lead mercury telluride (PbHgTe2), nanosheet by r²SCAN+D3(BJ) -> valence band maximum below the vacuum level 5.4 eV
cesium lutetium selenide (CsLuSe2) in R-3m, no. 166 by DFT (PBEsol) -> harmonic mean of the directional hole effective masses 0.374 m_e
CuRh intermetallic in R-3m, no. 166, SL with (m, n) = (2, 2) by DFT (PBEsol) -> density of electronic states g(E) within roughly 0.4 eV on either side of the Fermi level 0.964 states/eV per atom, Drude plasma energy ħω_p averaged over directions 6.462 eV, ab-plane unscreened plasma frequency 6.675 eV, ω_p ∥ c 6.012 eV, ρ × λ (directional average) 6.195 10⁻¹⁶ Ω m², resistivity–mean free path product in the basal plane 5.632 10⁻¹⁶ Ω m²
MnFe2Co intermetallic in Pmmm, no. 47 by vdW-DF-cx -> atomic volume 11 A^3/atom